Simulation summary

Ga2AgPt2 (P-3m1), in the unit cell of Pt2ZnGa2
functional: PET-OMat-S (machine-learned potential)
lowest optical phonon at the zone centre (negative if imaginary): 80.63 cm⁻¹

KLiTlTaSe4 (I222)
functional: DFT-PBEsol
transverse speed of sound in a polycrystal: 1.308 km/s
elastic Debye temperature: 145.6 K